{"formula": "NbO2(101) (I41/a) on top of Ag2BaSnS4(001) (I222)", "xc": "r2SCAN+rVV10", "W_sep [J m⁻²]": 1.10, "shortest film–substrate distance [Å]": 2.33, "dipole potential step across the interface [eV]": -0.972}
{"formula": "Cu15Si4(100) (I-43d) on top of TiN(100) (Fm-3m)", "xc": "r2SCAN+rVV10", "W_sep [J m⁻²]": 1.69, "shortest film–substrate distance [Å]": 1.94, "V_CPD [eV]": 1.88}